compound  space group  system  theory  remark  electron effective mass m* [m0]
ordered Cs0.75Rb0.25MgP  I4mm  -  LDA  doubtful: the result may owe much to the strain of another method's geometry  0.16
K3NbSe2Te2  Fmm2  -  WC  -  0.95
In2GaP2As  Cm  -  r²SCAN  -  0.07
SrV2O6  C2/m  -  GGA-PBEsol  doubtful  1.76
ordered Ta1.5Nb0.5O5  Pm  -  r²SCAN  -  0.77
ZrPt4S5Se5  Cm  -  HSE06+D3(BJ)  -  0.46
CaZnAsCl  R-3m  -  r2SCAN+D4  -  0.16
CsKLi2Cd2O4  Cm  -  BLYP  -  0.36
ScSbTe3  Pnma  -  BEEF-vdW  -  0.54
Zr2Pd2AlSb  I-42d  -  HISS+SOC  -  0.49
KLiCdO2  C2/m  -  mBJ  -  0.55
MgS2C2O6F6  R-3  -  rVV10  -  1.02
Ag2AlBSe4  I-4  -  PBEsol+D3(BJ)  -  0.13
ordered MgS0.2Te0.8  I-4m2  -  r²SCAN  -  0.27
BiSbSeTe2  R-3m  sheet, 2 layers  r2SCAN+D3(BJ)  -  0.10
LiTlHgTe2  C2/m  -  GGA-PBEsol  -  0.18
CsPdO6I  P312  -  HSE  -  1.87
Mg2PbMnO6  R3  -  PBEsol+U  -  1.83
BiSb3V4O16  P2  -  GGA-PBEsol  doubtful: two programs disagree under PBEsol  1.66
NaSr2Pb2B3N6  Fmmm  -  HISS  -  0.44
ScSbSe2S  Pm  -  BEEF-vdW  -  0.77
AgLiCdSiSe4  I-4  -  GGA-PBEsol  -  0.16
Rb2Cd2OSe2  C2/m  -  MS0  -  0.24
Al11InP2Sb10  Amm2  -  BEEF-vdW  -  0.17